DFT results

CCHCHCCHC adsorbed on the Si-terminated C54 TiSi2(111) surface | RPBE//rev-vdW-DF2 (remark: the same calculation in rev-vdW-DF2 missed its lab check; the surface itself rearranges) | formation energy referenced to gas-phase CH4 and H2 9.54 eV
RuCl2(CO)2 adsorbed on O-precovered Ru(0001) with 9.8 O atoms per nm², periodic surface cell of 1.02 square nanometres | rev-vdW-DF2 (remark: this method missed its lab check on clean surfaces) | formation energy w.r.t. Ru(s) + CH4(g) + H2O(g) + HCl(g) + H2(g) 2.30 eV | change in E_ads with respect to the pristine surface (positive = less strongly bound) 2.48 eV
Cl interstitial in amorphous In-Zn-O (In:Zn = 1:3), at a site where it rests at charge -1 as a chloride ion, with Cl bonded to Zn at 2.37 Å, Zn at 2.56 Å, Zn at 2.73 Å, Zn at 2.74 Å, Zn at 2.79 Å, Zn at 2.84 Å, Fermi level at the conduction band minimum, against ½Cl2 | hybrid DFT (HSE06) (remark: a learned potential made the glass; not checked against measurements; one site in one model; includes a lasting rearrangement of the glass) | energy required to form the defect in charge state -1 0.12 eV
CH3NHCH on the (110) surface of tungsten | optB88-vdW//rev-vdW-DF2 (remark: the same calculation in rev-vdW-DF2 missed its lab check) | E_f [CH4(g)/NH3(g)/H2(g) reference] 0.83 eV
CH adsorbed on Ir(111) precovered with 9.7 F per nm², 1.03 nm² cell | optB88-vdW//rev-vdW-DF2 (remark: the same calculation in rev-vdW-DF2 missed its lab check on clean surfaces) | formation energy referenced to gas-phase CH4 and H2 0.61 eV | change in E_ads with respect to the pristine surface (positive = less strongly bound) 0.13 eV
an interstitial N2 molecule in amorphous InGaZnO4, at a site beside a void where it rests at charge 0 as an N2 molecule, with N bonded to Zn at 2.20 Å, and N bonded to In at 2.60 Å, Fermi level at the conduction band minimum, against N2 gas | DFT (r2SCAN) (remark: a learned potential made the glass; not checked against measurements; without dispersion; one site in one model) | energy required to form the defect in charge state 0 1.45 eV
CHCCHCCH(ads) on CoAl(110) with Al/Co termination | RPBE//rev-vdW-DF2 (remark: the same calculation in rev-vdW-DF2 missed its lab check) | formation energy referenced to gas-phase CH4 and H2 6.99 eV
OH adsorbed on the (110) facet of Mo3Si with Si as the terminating layer | rev-vdW-DF2 (remark: this method missed its lab check) | formation energy referenced to gas-phase H2O and H2 -0.79 eV
(N2)_i in amorphous In–Ga–Zn–O (In:Ga:Zn = 3:1:1), at the edge of a void, where it stays intact as N2 at net charge 0, neither N attached to a metal, electron chemical potential at the CBM, N2 gas reservoir | hybrid DFT (HSE06) (remark: a learned potential made the glass; not checked against measurements; without dispersion; one site in one model) | energy required to form the defect in charge state 0 0.89 eV
SiN adspecies on the Si termination of tetragonal WSi2(112) | rev-vdW-DF2 (remark: this method missed its lab check; the surface itself rearranges) | E_f [NH3(g)/SiH4(g)/H2(g) reference] -0.32 eV
hexagonal MoC (space group P-6m2, hexagonal), neutral molybdenum monovacancy, Δμi ≤ 0 and vacancy E_f ≥ 0 as the only bounds on the rich limits, no limits from other compounds | PBEsol on r2SCAN geometries (remark: not checked against measurements) | Mo-rich formation energy 6.28 eV | C-rich formation energy 5.83 eV
O vacancy near an interface of the HfO2/SiO2/Si(001) stack, 1.6 Å into the amorphous HfO2 from interface 2, the first interface of SiO2 with HfO2, at a site bonded to 3 Hf, Fermi level at the VBM of Si, against O2 molecules | hybrid DFT (HSE06) (remark: one site in one model; the defect moves or rebonds away from this site; a lower structure may be missing; not checked against measurements) | formation energy of the +2 charge state 2.54 eV
O2 interstitial in amorphous In-Ga oxide with a cation ratio of In:Ga = 2:1, at a site beside a void where it rests at charge 0 as a triplet O2 molecule, with O bonded to In at 2.60 Å, and O bonded to In at 2.54 Å, Fermi level at the conduction band minimum, against O2 gas | HISS (remark: a learned potential made the glass; not checked against measurements, and a related check on crystals missed; without dispersion; one site in one model; includes a lasting rearrangement of the glass) | energy required to form the defect in charge state 0 0.59 eV | energy required to form the defect in charge state -1 -0.74 eV | energy required to form the defect in charge state -2 -2.07 eV
N_O defect in amorphous Ga2O3, site: O, original coordination: 3 Ga (1.81, 1.87, 1.92 Å), Fermi level: CBM, reference states: ½N2 and ½O2 | DFT (r2SCAN) (remark: a learned potential made the glass; not checked against measurements, and a related check on crystals missed; a single hole may be bound too weakly; one site in one model) | energy required to form the defect in charge state 0 4.82 eV
CH2C(O)CHO on the (111) surface of copper | RPBE//rev-vdW-DF2 (remark: the same calculation in rev-vdW-DF2 missed its lab check) | E_f [CH4(g)/H2O(g)/H2(g) reference] 6.02 eV
SiH3 adsorbed on Ni/Si-terminated NiSi(111) precovered with 2.6 Si per nm², 1.16 nm² cell | rev-vdW-DF2 (remark: this method missed its lab check on clean surfaces) | formation energy referenced to gas-phase SiH4 and H2 -0.63 eV | change in E_ads with respect to the pristine surface (positive = less strongly bound) 0.25 eV
Co(CO) adsorbed on a silicon-terminated CoSi2(111) slab precovered with 2.7 cobalt atoms per nm², periodic surface cell of 1.12 square nanometres | rev-vdW-DF2 (remark: this method missed its lab check on clean surfaces) | E_f (vs. Co(s), CH4(g), H2O(g), H2(g)) 0.81 eV | change in E_ads with respect to the pristine surface (positive = less strongly bound) 0.32 eV
an interstitial O2 molecule in amorphous In-Zn oxide (In:Zn = 2:1), at a site beside a void where it rests at charge 0 as a triplet O2 molecule, with O bonded to Zn at 2.18 Å, In at 2.62 Å, and O bonded to In at 2.59 Å, Fermi level at the conduction band minimum, against O2 gas | HSE06 (relaxed in HSE06) (remark: a learned potential made the glass; not checked against measurements, and a related check on crystals missed; without dispersion; one site in one model) | energy required to form the defect in charge state 0 2.03 eV | energy required to form the defect in charge state -2 1.11 eV
RuCl2(CO) adsorbed on the (100) facet of RuAl with Al as the terminating layer | r2SCAN+rVV10//rev-vdW-DF2 (remark: the same calculation in rev-vdW-DF2 missed its lab check) | formation energy w.r.t. Ru(s) + CH4(g) + H2O(g) + HCl(g) + H2(g) -1.34 eV
interstitial O in amorphous In-Ga oxide (In:Ga = 1:5), at a site where it rests at charge 0 as a peroxide ion, with O bonded to Ga at 2.00 Å, Ga at 2.02 Å, and O bonded to Ga at 1.86 Å, In at 2.52 Å, Fermi level at the conduction band minimum, against ½O2 | DD-PBE0 (remark: a learned potential made the glass; not checked against measurements, and a related check on crystals missed; a single hole may be bound too weakly; one site in one model) | energy required to form the defect in charge state -1 -0.18 eV
N_O in amorphous In-Ga-Zn-O (In:Ga:Zn = 2:1:1), Fermi level at the conduction band edge, reference states ½N2 and ½O2, oxygen site with original nearest neighbors Zn (1.97 Å) and In (2.16, 2.18, 2.26 Å) | hybrid DFT (HSE06) (remark: a learned potential made the glass; not checked against measurements, and a related check on crystals missed; one site in one model) | energy required to form the defect in charge state +1 5.95 eV | energy required to form the defect in charge state -1 4.05 eV
Cl_O in amorphous In-Ga-Zn-O (In:Ga:Zn = 1:3:2), nearest neighbors of the original O atom: Ga (1.79 Å), Zn (1.94 Å), Zn (2.10 Å), In (2.41 Å), EF = EC, vs. ½Cl2 and ½O2 | HISS (remark: a learned potential made the glass; not checked against measurements; one site in one model; the ion has left its site, so it's more like an interstitial near a neutral vacancy) | energy required to form the defect in charge state -1 1.85 eV
CNH2 on the (110) surface of molybdenum | r2SCAN+rVV10//rev-vdW-DF2 (remark: the same calculation in rev-vdW-DF2 missed its lab check) | E_f [CH4(g)/NH3(g)/H2(g) reference] 0.53 eV
O vacancy close to the Si(001)/HfO2 interface, 6.5 Å into the amorphous HfO2 from interface 1, the upper (001) face of Si against HfO2, at a site bonded to 3 Hf, Fermi level at the VBM of Si, against O2 molecules | HISS (remark: one site in one model; not checked against measurements) | formation energy of the +1 charge state 4.71 eV | formation energy of the 0 charge state 6.31 eV